Computed values

Q: What does vdW-DF give for triclinic C24H12Cl4N4O2S8 (P-1) (at 0.5 GPa)?
A: The average DOS within approximately ±0.4 eV of the Fermi level is 0.080 states/eV per atom.

Q: What does DFT (PBEsol) give for La2SbTe (Cmme)?
A: The average DOS within approximately ±0.4 eV of the Fermi level is 0.499 states/eV per atom, the G_H is 29.95 GPa, the aggregate Young's modulus Y (VRH) is 76.95 GPa, the Voigt-Reuss-Hill Poisson ratio ν_VRH is 0.285, the longitudinal wave speed c_L in a polycrystal is 3.883 km s⁻¹ and the S-wave velocity of the polycrystalline material is 2.130 km s⁻¹.

Q: What does r2SCAN meta-GGA give for tetragonal Pd9MnTa2 (I4/mmm) (I4/mmm order with 67% unlike pairs) (remark: not the ground state)?
A: The average DOS within approximately ±0.4 eV of the Fermi level is 0.490 states/eV per atom, the near-E_F spin polarization is 6.96 %, the maximum atom-resolved spin moment is 4.425 μ_B and the energy relative to the P4/mmm ordering is 10.61 meV per atom.

Q: What does HSE12 give for trigonal Al2In4N5As (P3m1)?
A: The average DOS within approximately ±0.4 eV of the Fermi level is 0.083 states/eV per atom.

Task: estimate the r2SCAN+rVV10 result for monoclinic GaAlAg4Y6 (C2/m).
Answer: average DOS within approximately ±0.4 eV of the Fermi level 0.725 states/eV per atom

Q: What does DFT (PBEsol) give for Ru2In3Pb (Pmna)?
A: The average DOS within approximately ±0.4 eV of the Fermi level is 0.594 states/eV per atom, the G_H is 53.50 GPa, the aggregate Young's modulus Y (VRH) is 137.4 GPa, the maximum zone-centre vibrational frequency of the computational cell is 234.2 cm^-1, the energy relative to the Fmmm ordering is 0.994 meV per atom and the Voigt-Reuss-Hill Poisson ratio ν_VRH is 0.285.

Q: What does r2SCAN+SOC give for hexagonal TiZr3Sb4 (P-6m2) (P-6m2 order with 0% unlike pairs)?
A: The average DOS within approximately ±0.4 eV of the Fermi level is 0.555 states/eV per atom.

Q: What does r2SCAN meta-GGA give for NbO2 (Pbca)?
A: The average DOS within approximately ±0.4 eV of the Fermi level is 0.539 states/eV per atom and the ΔE relative to I41/a is 75.88 meV per atom.

Q: What does DFT-LDA give for monoclinic TlZn2Au8 (C2/m)?
A: The average DOS within approximately ±0.4 eV of the Fermi level is 0.276 states/eV per atom.

Task: estimate the rev-vdW-DF2 result for trigonal VW3S7Te (P3m1) (spins alternating (0001) planes).
Answer: average DOS within approximately ±0.4 eV of the Fermi level 0.205 states/eV per atom, maximum atom-resolved spin moment 0.648 μ_B and ΔE with respect to the FM-initialized state -0.68 meV per V atom

Task: estimate the DFT (PBEsol) result for monoclinic CoMoNb (Cm).
Answer: average DOS within approximately ±0.4 eV of the Fermi level 1.038 states/eV per atom

Q: What does mBEEF give for TaCu6Al5 (Cmmm) (+2.4% biaxial strain in the (001) plane)?
A: The average DOS within approximately ±0.4 eV of the Fermi level is 0.394 states/eV per atom.